{"compound": "rhombohedral CaSc2HfS6", "space_group": "R3", "method": "r²SCAN", "computed bandgap energy [eV]": 2.21}
{"compound": "Mg3Pt2Zn4", "space_group": "P-3m1", "method": "r²SCAN", "dip position in the reflection spectrum [nm]": 510, "reflectance at the dip minimum [%]": 38}